First-principles data

Calculations on Zr3Tl (Pm-3n) with r2SCAN yield a volume of 23 Å³ per atom.
Calculations on Rh2NbAl (Fm-3m) with PBE yield a net moment of 0.0 μB per atom.